Calculated properties

| crystal | space group | system | theory | remark | result |
|---|---|---|---|---|---|
| PtTe | R3̄m, rhombohedral | crystal structure from r2SCAN | HSE06 + Boltzmann transport with a constant mean free path | the same calculation in r2SCAN missed its lab check; without dispersion, so weakly bound layers or chains may lie too far apart | Hall carrier concentration nH at 295 K (from the magnitude of the mean RH) 3.62 ×10²² cm⁻³; 295 K Hall mobility per nm of MFP 1.39 cm² V⁻¹ s⁻¹ |
| clean (110) facet of W | - | reaction MoCl5 → MoCl4* + Cl* at a full inhibitor layer of butylamine (bound by BuNH2 → C4H10N* + ½ H2; 6.1 per nm²), cell footprint 1.48 nm², gas pressure set to 10 Pa | transition-state theory on r2SCAN+rVV10 | not checked against measurements; each molecule is taken to wait as the bound ion; from a constrained structure, not a true saddle; the adsorbed precursor is ionized, so this holds only at about one per cell; the top may be a constrained point on the way into the layer; with estimated vibrations | log10 of the frequency factor for reaction of the adsorbed molecule in s⁻¹ at 400 °C 12.2; lg(k/s⁻¹) for the reaction starting from the adsorbed state, 400 °C -7.8 |